1. hydroxylated α-cristobalite SiO2(101) (single silanols, 4.9 OH/nm²), loss peak (mostly the O-H stretch of OH bonded to Sn; the lower in wavenumber of 2 such) in the infrared difference spectrum (after less before, reacting groups only, field normal to the surface, 20 cm-1 line width) of the step Sn-O-H* + HfCl4 → Sn-O-HfCl3* + HCl (earlier: SnCl4 binds at O-H and loses Cl as HCl, then H2O replaces the grafted group's Cl with OH, releasing HCl (three times)), simulation cell of 1.6 nm²: r2SCAN+rVV10 (remark: not checked against measurements; the product may have lower forms) infrared intensity lost (per cell, as that of one line of the same height) 26 km/mol